{"formula": "Cu3TaS2Te2", "sg": "Cmm2", "case": "+1.5% uniaxial strain along [010]", "xc": "DFT (r2SCAN)", "remark": "without LO-TO splitting", "highest zone-center phonon [cm⁻¹]": 409}
{"formula": "tetragonal Ta3PdZn2", "sg": "P4/mmm", "xc": "vdW-DF2", "volume [Å³ per atom]": 18}
{"formula": "orthorhombic WV2Ru5", "sg": "Fmm2", "xc": "DFT (PBEsol)", "remark": "without LO-TO splitting", "highest zone-center phonon [cm⁻¹]": 291}
{"formula": "D022 VNi3", "xc": "PBEsol+DMFT", "largest lasting moment of a d shell in the paramagnet [μB]": 0.250, "largest instantaneous moment of a d shell [μB]": 1.907, "mass enhancement of the quasiparticles": 1.411}
{"formula": "wurtzite beryllium oxide", "sg": "P6_3mc", "case": "-0.75% uniaxial strain along [0001]", "xc": "DFT (r2SCAN)", "energy relative to the unstrained cell [meV/atom]": 0.639, "uniaxial stress, positive in tension [GPa]": -3.542}
{"formula": "tetragonal BaIr2Si2", "sg": "I4/mmm", "xc": "TM", "volume [Å³ per atom]": 20}
{"formula": "trigonal LaZrCo2Si2", "sg": "P-3m1", "case": "-1% biaxial strain in the (0001) plane", "xc": "OFR2", "density of states within about 0.2 eV of the Fermi level [states/eV per atom]": 0.783}
{"formula": "monoclinic ordered CuGaSe0.5Te1.5", "sg": "C2", "case": "-3.6% biaxial strain in the (001) plane", "xc": "hybrid DFT (HSE06)", "lattice constant a [Å]": 12.69, "lattice constant b [Å]": 5.758, "lattice constant c [Å]": 6.121, "density [g/cm³]": 6.008, "mean distance to the nearest neighbour [Å]": 2.472, "shortest distance from Te to its first shell of neighbours [Å]": 2.543}